{"formula": "TaV₂C₂", "sg": "Cmc2₁", "xc": "SevenNet-l3i5 (machine-learned potential)", "lowest optical phonon frequency at Γ (imaginary shown as negative) [cm^-1]": 87.25}
{"formula": "Mg₂Cu₅O₇", "sg": "Imm2", "xc": "PET-OMat-S (machine-learned potential)", "remark": "doubtful: it relaxed to a cell whose proportions differ from the given one's by over 8%", "lowest optical phonon frequency at Γ (imaginary shown as negative) [cm^-1]": 24.12}